Crystal, Symmetry, Functional, Result
Nb₃Se₄, #176, PET-OMat-S (machine-learned potential), polycrystalline shear modulus in the Voigt-Reuss-Hill approximation 42.58 GPa; Young's modulus (Voigt–Reuss–Hill average) 107.1 GPa; elastic tensor component C11 111.2 GPa; elastic tensor component C12 41.02 GPa; elastic tensor component C13 54.49 GPa; elastic tensor component C33 152.0 GPa
V4W, I4/m, PET-OMat-S (machine-learned potential), polycrystalline shear modulus in the Voigt-Reuss-Hill approximation 29.40 GPa; Young's modulus (Voigt–Reuss–Hill average) 83.82 GPa; elastic tensor component C11 237.3 GPa; elastic tensor component C12 176.5 GPa; elastic tensor component C13 148.9 GPa; elastic tensor component C33 269.2 GPa
CuRhF6, P-3, SevenNet-l3i5 (machine-learned potential), polycrystalline shear modulus in the Voigt-Reuss-Hill approximation 22.97 GPa; Young's modulus (Voigt–Reuss–Hill average) 53.50 GPa; highest Γ-point phonon frequency of the simulation cell 517.8 cm⁻¹; total-energy difference E − E(ordered R3̄) 46.43 meV per atom; isotropic Poisson ratio (VRH) 0.165; longitudinal sound velocity v_l (polycrystalline) 3.511 km/s
LiSnCl3, P1, GGA-PBEsol, polycrystalline shear modulus in the Voigt-Reuss-Hill approximation 5.12 GPa; Young's modulus (Voigt–Reuss–Hill average) 13.62 GPa; isotropic Poisson ratio (VRH) 0.330; longitudinal sound velocity v_l (polycrystalline) 2.679 km/s; shear sound speed (polycrystalline) 1.350 km/s
Hg₂Zn₃S₂Se₃, #44, Stillinger-Weber (force field), polycrystalline shear modulus in the Voigt-Reuss-Hill approximation 22.20 GPa; Young's modulus (Voigt–Reuss–Hill average) 59.87 GPa; isotropic Poisson ratio (VRH) 0.348; longitudinal sound velocity v_l (polycrystalline) 3.881 km/s; shear sound speed (polycrystalline) 1.872 km/s; θ_D from elastic constants 218.6 K
Ta₅VPt₂, #115, MACE-MPA-0 (machine-learned potential), polycrystalline shear modulus in the Voigt-Reuss-Hill approximation 107.5 GPa; Young's modulus (Voigt–Reuss–Hill average) 285.9 GPa; elastic tensor component C11 459.1 GPa; elastic tensor component C12 182.6 GPa; elastic tensor component C13 191.2 GPa; elastic tensor component C33 472.1 GPa
Ca₂HgO₂I₂, #12, MACE-MPA-0+D3(BJ) (machine-learned potential), polycrystalline shear modulus in the Voigt-Reuss-Hill approximation 16.59 GPa; Young's modulus (Voigt–Reuss–Hill average) 44.06 GPa; isotropic Poisson ratio (VRH) 0.328; longitudinal sound velocity v_l (polycrystalline) 3.354 km/s; shear sound speed (polycrystalline) 1.696 km/s; θ_D from elastic constants 198.2 K
Hg₂CdO₃, #36, SevenNet-l3i5 (machine-learned potential), polycrystalline shear modulus in the Voigt-Reuss-Hill approximation 14.58 GPa; Young's modulus (Voigt–Reuss–Hill average) 41.24 GPa; isotropic Poisson ratio (VRH) 0.415; longitudinal sound velocity v_l (polycrystalline) 3.374 km/s; shear sound speed (polycrystalline) 1.288 km/s; θ_D from elastic constants 166.9 K